First-principles data

r2SCAN molecular dynamics run on Si(100)-(2×1), with one H on each dimer atom, after adding 5.1 HF per nm², one impact of a neutral 25 eV Ar atom, incident along the normal, aimed at a point 0.1 Å from the highest Si atom, on a line that passes 1.17 Å from H 1.0 Å above the top and 1.29 Å from H 0.5 Å above the top, slab at 0 K, depths below the host's highest atom, negative above it (remark: one trajectory, not a mean) finished: depth of the impinging particle after 60.7 fs of simulation time = -0.79 angstrom, depth of the impinging particle after 100.8 fs of simulation time = -0.61 angstrom, depth of the impinging particle after 181.4 fs of simulation time = -0.36 angstrom, depth of the impinging particle after 262.3 fs of simulation time = -0.71 angstrom, depth of the impinging particle after 302.6 fs of simulation time = -1.10 angstrom, depth of the impinging particle after 384 fs of simulation time = -2.08 angstrom